DFT results

crystal	space group	system	method	DOS within ~0.4 eV of E_F [states/eV per atom]
L10 IrNb	-	point defect Al_{Nb}, 6.25% Al-doped	TASK	0.720
As3Yb4	I-43d	point defect H_{i} (q = 0), 28-site supercell	DFT (r2SCAN)	0.544
Au2Nb	P6/mmm	point defect In_{Nb}, 1-in-9 replacement	DFT-PBEsol	0.445
Cu2GeSSe2	Cm	point defect Ga_{Ge}, 1-in-5 replacement	DFT (r2SCAN)	0.252